crystal & space group & case & method & remark & result \\
\hline
TiCu6Al & Pmm2 & - & r²SCAN & - & reflectance R at λ = 589 nm 54.48 %; 589 nm refractive index 3.380; optical constant k at λ = 589 nm 3.243; 193 nm refractive index 1.242; optical constant k at λ = 193 nm 2.099 \\
CV₂ & Pbcn & pressure: 5 GPa & GGA-PBEsol & - & reflectance R at λ = 589 nm 58.21 %; 589 nm refractive index 3.673; optical constant k at λ = 589 nm 3.650; 193 nm refractive index 1.920; optical constant k at λ = 193 nm 2.827 \\
RuNi₃Co₂ & P3m1 & - & GGA-PBEsol & - & reflectance R at λ = 589 nm 72.56 %; 589 nm refractive index 2.514; optical constant k at λ = 589 nm 4.929; 193 nm refractive index 1.061; optical constant k at λ = 193 nm 2.103 \\
Ta₂Zn & Fmmm & uniaxially strained by +2% along [010] & OFR2 & - & reflectance R at λ = 589 nm 52.95 %; 589 nm refractive index 3.086; optical constant k at λ = 589 nm 3.089; 193 nm refractive index 1.444; optical constant k at λ = 193 nm 2.528 \\
BaLuCuFeO₅ & P4mm & - & MVS & not the ground state & reflectance R at λ = 589 nm 11.49 %; 589 nm refractive index 2.003; optical constant k at λ = 589 nm 0.183; 193 nm refractive index 2.105; optical constant k at λ = 193 nm 0.603 \\
Ag₂ZnSnSTe₃ & Cm & +2% (001) biaxial strain & GGA-PBEsol & - & reflectance R at λ = 589 nm 28.44 %; 589 nm refractive index 3.077; optical constant k at λ = 589 nm 0.760; 193 nm refractive index 1.459; optical constant k at λ = 193 nm 2.080 \\
Hg8S6TeSe & Pm & - & GGA-PBEsol & - & reflectance R at λ = 589 nm 30.15 %; 589 nm refractive index 3.264; optical constant k at λ = 589 nm 0.714; 193 nm refractive index 1.966; optical constant k at λ = 193 nm 1.773 \\
HfTiP & P6̄2m & uniaxially strained by +1% along [112̄0] & r²SCAN & - & reflectance R at λ = 589 nm 61.64 %; 589 nm refractive index 3.039; 193 nm refractive index 2.316; optical constant k at λ = 193 nm 2.027 \\
GeOTe & P2₁/m & - & rev-vdW-DF2 & - & reflectance R at λ = 589 nm 41.76 %; 589 nm refractive index 2.709; optical constant k at λ = 589 nm 2.202; 193 nm refractive index 1.445; optical constant k at λ = 193 nm 1.982 \\
Pb₇Si₂C₃ & P3m1 & - & GGA-PBEsol & - & reflectance R at λ = 589 nm 65.02 %; 589 nm refractive index 2.293; optical constant k at λ = 589 nm 3.921; 193 nm refractive index 1.056; optical constant k at λ = 193 nm 2.043 \\
Au₂HgSnS₂Te₂ & Fmm2 & - & GGA-PBEsol & - & reflectance R at λ = 589 nm 34.00 %; 589 nm refractive index 3.048; optical constant k at λ = 589 nm 1.445; 193 nm refractive index 1.530; optical constant k at λ = 193 nm 1.902 \\
Pd₆Cu₂B & Fm3̄m & +3% biaxial strain parallel to (001), zero out-of-plane strain & GGA-PBEsol & - & reflectance R at λ = 589 nm 63.39 %; 589 nm refractive index 2.075; optical constant k at λ = 589 nm 3.635; 193 nm refractive index 1.512; optical constant k at λ = 193 nm 1.631 \\
Cu2ZnGeSe4 & Pmn21 & - & BEEF-vdW & - & reflectance R at λ = 589 nm 29.49 %; 589 nm refractive index 3.110; optical constant k at λ = 589 nm 0.866; 193 nm refractive index 1.966; optical constant k at λ = 193 nm 2.122 \\
NbIr & P4/mmm & -1% uniaxial strain along [001] & r²SCAN & - & reflectance R at λ = 589 nm 54.67 %; 193 nm refractive index 1.363; optical constant k at λ = 193 nm 2.840 \\
Ir₄CoAl₅ & P4/mmm & - & r²SCAN & - & reflectance R at λ = 589 nm 48.04 %; 589 nm refractive index 2.905; optical constant k at λ = 589 nm 2.667; 193 nm refractive index 2.321; optical constant k at λ = 193 nm 1.322 \\
Mg2HgO3 & P2/m & - & GGA-PBEsol & - & reflectance R at λ = 589 nm 20.11 %; 589 nm refractive index 2.553; optical constant k at λ = 589 nm 0.398; 193 nm refractive index 1.691; optical constant k at λ = 193 nm 0.739 \\